Computed values

An In atom (with a share of the trapped electrons; neighbours O at 2.16, 2.17, 2.21 and 2.25 Å; nearest metal Zn at 2.62 Å; 2.85 Å from the defect) at interstitial H (charge -1; as a hydroxyl; nearest metals Zn at 2.4 Å, Zn at 2.4 Å, Zn at 2.6 Å, In at 2.9 Å and In at 3.0 Å) in amorphous mixed oxide of indium, gallium and zinc in the atomic proportions 2:1:2 was studied in r2SCAN ΔSCF (remark: not checked against measurements; a learned potential made the glass; it may ionize in a larger cell; metals trap two of the electrons, and in HSE06 such forms are almost never as stable as charge +1; includes a lasting rearrangement of the glass; without the cell's charged background, about 0.2 eV higher per unit of positive charge), where its ΔBE(In 3d) relative to the In mean in the defect-free film equals -0.76 eV.
Within RPBE-D3//r2SCAN+rVV10, MeSH adsorbed on α-cristobalite SiO2(101) with 4.9 single silanols per nm² (molecular adsorbate, areal density 0.61 nm⁻²) (remark: the same calculation in r2SCAN+rVV10 missed its lab check) is found to have a ΔE_ads (negative means binding) of -0.50 eV.
(111) cleavage through a layer of substitutional Ti on Cu sites in cubic Cu in Fm-3m (4.52 Ti atoms/nm² (1 per 4 primitive surface cells), charge-neutral supercell, cleaved between atomic layers 2.06 Å apart) was studied in RPBE on rescaled r2SCAN geometries (remark: the same calculation in r2SCAN missed its lab check), where its change in relaxed work of separation per Ti atom (bulk-to-surface segregation energy, negative if embrittling) equals 0.14 eV and its relative change in relaxed work of separation with respect to the pure crystal equals 4.4 %.
the surface reaction CH₃NCH* → CH₃N* + CH* on the Si termination of TiSi(210) indexed with b < c < a was studied in harmonic transition-state theory on optB88-vdW//rev-vdW-DF2 (remark: the same calculation in rev-vdW-DF2 missed its lab check on barriers), where its log10 k_fwd (s⁻¹) at 200 °C equals 4.9, its log10 k_fwd (s⁻¹) at 300 °C equals 6.4, its log10 k_fwd (s⁻¹) at 400 °C equals 7.5 and its log10 of the site-normalized backward rate constant in s⁻¹ at unit coverages, 300 °C equals -2.2.
An O atom (bonded to 3 Si at 1.81 to 1.85 Å; 4.5 Å from the defect's centre; 0.5 Å into the amorphous SiO2 from the interface) at an O vacancy (charge +1; spin moment 1 μB; 0.6 Å into the amorphous SiO2 from the interface) in a stack of SiO2 on 4H-SiC(11-20) was studied in HSE06 ΔSCF (remark: atoms' shifts narrowly missed their lab check; one small model of the interface; the mean of any spin-split line), where its EB − ⟨EB⟩ for O 1s (average taken inside the amorphous SiO₂ without the defect) equals 1.71 eV.
A Zn atom (with a share of the trapped electrons; neighbours O at 1.98, 2.00 and 2.09 Å; nearest metal In at 2.58 Å; 1.82 Å from the defect) at an O vacancy (charge 0; the missing O was bonded to 3 In and 1 Zn; nearest metals In at 1.7 Å, Zn at 1.8 Å, In at 2.2 Å, In at 3.0 Å and In at 3.3 Å) in amorphous In-Zn-O with In:Zn = 2:1 was studied in r²SCAN (remark: a learned potential made the glass; it may ionize in a larger cell), where its Δns in the atomic sphere relative to the same atom without the defect equals 0.06.
MoPt2 in Immm (r2SCAN structure, axes a < b < c) was studied in LAK + Boltzmann transport with a constant mean free path (remark: the same calculation in r2SCAN missed its lab check; the lattice has imaginary phonons at 295 K in one or more functionals; so anisotropic that a polycrystal's value can lie far from the mean), where its 295 K ordinary Hall coeff. (low field, B along a, − for electrons, + for holes) equals 1.51 ×10⁻¹⁰ m³/C, its 295 K ordinary Hall coeff. (low field, B along b, − for electrons, + for holes) equals 0.072 ×10⁻¹⁰ m³/C, its weak-field ordinary Hall constant at 295 K for a c-axis field (positive if hole-like) equals 1.30 ×10⁻¹⁰ m³/C and its direction-averaged ordinary low-field Hall coefficient RH at 295 K (negative for electrons) equals 0.961 ×10⁻¹⁰ m³/C.
Within r²SCAN, an O atom (bonded to 2 In and 2 Zn; 3.23 Å from the defect) at an O vacancy holding two H (charge 0; as two H on metals; the missing O was bonded to 3 Zn; nearest metals Zn at 1.6 Å, Zn at 2.1 Å, Zn at 2.3 Å, Zn at 3.1 Å and In at 3.7 Å) in a-InGaZnO₄ (cooling rate 270 K/ps) (remark: such values missed their lab check; a learned potential made the glass) is found to have a C_Q(¹⁷O) of -1.85 MHz and an EFG tensor asymmetry of 0.59.
gaseous Mo(iPrCp)⁻ (septet, anion of: (isopropylcyclopentadienyl)molybdenum) was studied in B2GP-PLYP-D3(BJ)//ωB97X-D3(BJ), where its electronic energy of the triplet relative to the septet equals 0.38 eV and its septet → quintet electronic energy change ΔEel equals 0.44 eV.
An O atom (bonded to 3 In and 1 Zn; 3.36 Å from the defect) at an O vacancy holding one H (charge +1; as H on metal; the missing O was bonded to 4 In; nearest metals In at 2.1 Å, In at 2.2 Å, In at 2.2 Å, In at 2.4 Å and Zn at 3.5 Å) in amorphous In-Zn-O with In:Zn = 1:1 was studied in LAK on r2SCAN geometries (remark: such values missed their lab check; a learned potential made the glass), where its C_Q(¹⁷O) equals -3.55 MHz.
Within scalar-relativistic r2SCAN, an isolated neutral Mg–Pb atom pair (Pb → Mg (at rest), vs. E_lab, classical scattering on the repulsive part of V(r), lowest state found) (remark: not checked against measurements) is found to have a nuclear stopping cross section at 952 eV of 739 eV Å², a nuclear stopping cross section at 2857 eV of 1350 eV Å², a nuclear stopping cross section at 9525 eV of 2290 eV Å² and a nuclear stopping cross section at 28575 eV of 3420 eV Å².
Interstitial Ir in diamond cubic Si in Fd-3m (net spin 1 μB at charge 0 and 0 μB at charge -1) was studied in r²SCAN (remark: this method missed its lab check), where its (0/-) thermodynamic transition level above the valence band edge equals 0.39 eV and its (0/-) thermodynamic transition level below the conduction band edge equals 0.38 eV.
Within rev-vdW-DF2, Ti(NH2)CpCl3 adsorbed on N/Ti-terminated TiN(100) is found to have a smallest bond length between Cl of the adsorbate and Ti of the surface of 2.52 angstrom, a smallest bond length between N of the adsorbate and Ti of the surface of 2.20 angstrom, a longest intra-adsorbate Ti-C bond length of 2.41 angstrom, a C–C bond distance in the adsorbate of 1.42 angstrom, a longest intra-adsorbate Ti-Cl bond length of 2.49 angstrom and a d(Ti–N) in the adsorbate of 2.11 angstrom.
Within optB88-vdW//rev-vdW-DF2, atomic Ru adsorbed on Ru(0001) precovered with 9.8 NH per nm² (1.02 nm² of surface per periodic cell) (remark: the same calculation in rev-vdW-DF2 missed its lab check on clean surfaces) is found to have a formation energy referenced to solid Ru of 2.25 eV and a weakening of adsorption relative to the clean surface (positive if weaker) of 0.99 eV.
the gas-phase ligand exchange Pt(MeCp)(CH3)3 + Al(CH3)2Cl → Pt(MeCp)(CH3)2Cl + Al(CH3)3 was studied in PW6B95-D3(BJ)//ωB97X-D3(BJ) (remark: not checked against measurements), where its enthalpy of the singlet transition state for step 1 of 2 relative to the separated reactants at 298 K equals 43.7 kJ/mol.
wurtzite AlN with La on 25% of the cation sites (stress-free, one quasi-random Al36La12N48 cell, single domain) was studied in r2SCAN+rVV10 (remark: not checked against measurements), where its piezoelectric constant e33 equals 1.11 C/m², its piezoelectric constant e31 equals -0.70 C/m², its piezoelectric constant e15 equals -0.62 C/m² and its effective piezoelectric stress coefficient e31,f of a clamped film equals -1.10 C/m².
the surface reaction CH₃N(CH₃)CHCHN(CH₃)CH₃* → CH₃N(CH₂)CHCHN(CH₃)CH₃* + H* on the Ni-terminated δ-Ni₂Si(100) surface (axes b < a < c) was studied in harmonic transition-state theory on RPBE//rev-vdW-DF2, where its log10 k_fwd (s⁻¹) at 200 °C equals 6.6, its log10 k_fwd (s⁻¹) at 300 °C equals 7.8, its log10 k_fwd (s⁻¹) at 400 °C equals 8.7, its log10 of the site-normalized backward rate constant in s⁻¹ at unit coverages, 300 °C equals 7.4 and its log10 of the fraction of gas-phase collisions with the surface that lead to reaction at 300 °C equals -5.5.
Within r2SCAN+rVV10, a C atom (in C5H5Ru; bonded to H, 2 C and Ru; one of 5 alike) of the adsorbed product of the step RuCp2 → Ru(C5H5)* + C5H5* on clean Mo(110) (surface coverage 0.89 nm⁻²) (remark: the product may have lower forms) is found to have a C–H bond length of 1.08 angstrom, a smallest bonded C–C distance of 1.42 angstrom, a maximum bond distance r_max(C–C) of 1.43 angstrom, a C–Ru bond length of 2.30 angstrom and a Δz above the uppermost heavy atom of the adsorbate-free surface of 3.8 angstrom.
Within transition-state theory on ωB97M-V//r2SCAN+rVV10, the reaction N-H* + MoO2Cl2 → N-MoO2Cl* + HCl at a full inhibitor layer of 1,2-ethanedithiol (bound by ethanedithiol + NH2* → C2H5S2* + NH3; 3.4 per nm²), less one molecule per cell, on amorphous Si3N4 with 4.3 NH2 and 4.3 NH per nm² (1.16 nm² cell, gas at 10 Pa) (remark: not checked against measurements; an unconfirmed saddle; its edge-sharing tetrahedra may be unusually reactive; one patch of a glass that a learned potential made; the reference layer relaxed to a lower form; the slab has a lower form; with estimated vibrations) is found to have a base-10 logarithm of the per-site net rate in s⁻¹ at 250 °C, assuming no competing reactions of -1.6, a base-10 logarithm of the per-site net rate in s⁻¹ at 400 °C, assuming no competing reactions of -1.7 and a base-10 logarithm of the per-site net rate in s⁻¹ at 550 °C, assuming no competing reactions of -1.6.
Within r2SCAN on r2SCAN+rVV10 geometries, a slab model of the monoclinic HfO₂ (111) surface (P21/c, free-standing, 5 cation layers) (per face and per 49 Å² cell: 1 O exchanged, each for 2 Cl) (remark: not checked against measurements) is found to have an E_surf (mean of both faces, relative to the crystal and free HCl and H2O at 0 K) of 0.99 J/m2, a total energy referenced to the monoclinic (P21/c) bulk crystal and isolated HCl and H₂O at T = 0 K of 299.7 meV per cation, a surface reaction energy for HCl on the bare film, per O swapped for 2 Cl with H₂O eliminated (negative if downhill) of -1.513 eV and a magnitude of the vacuum-level step across the film of 0.00 eV.
an isolated neutral B–Cd atom pair (Cd → B (at rest), vs. E_lab, classical scattering on the repulsive part of V(r), lowest state found) was studied in scalar-relativistic r2SCAN (remark: not checked against measurements), where its nuclear stopping cross section at 1140 eV equals 452 eV Å², its nuclear stopping cross section at 3420 eV equals 778 eV Å², its nuclear stopping cross section at 11399 eV equals 1200 eV Å² and its nuclear stopping cross section at 34197 eV equals 1540 eV Å².
Within PBEsol, antipolar orthorhombic (Pbca) HfO2 with Sc on 3.12% of the cation sites and Ta on 3.12% of the cation sites (stress-free, one quasi-random Hf30ScTaO64 cell) (remark: not checked against measurements) is found to have a ΔE relative to the polar Pca2_1 phase of -16.6 meV per formula unit.
Within harmonic transition-state theory on r2SCAN+rVV10//rev-vdW-DF2, the dissociation of adsorbed CH₃CH₂CH₂CH₃ into adsorbed CH₃CH₂CH₂CH₂ and H on the Al/Ni-terminated NiAl(110) surface (remark: the same calculation in rev-vdW-DF2 missed its lab check on barriers) is found to have a log10 k_fwd (s⁻¹) at 200 °C of -0.2, a log10 k_fwd (s⁻¹) at 300 °C of 1.9, a log10 k_fwd (s⁻¹) at 400 °C of 3.4, a log10 of the site-normalized backward rate constant in s⁻¹ at unit coverages, 300 °C of 6.9 and a log10 of the fraction of gas-phase collisions with the surface that lead to reaction at 300 °C of -10.5.
Within RPBE//rev-vdW-DF2, WBr₂(ads) → WBr(ads) + Br(ads) on Si-terminated tetragonal WSi₂(112) (remark: this method puts whole depositions too far uphill) is found to have a reaction energy with each species adsorbed separately of -0.46 eV.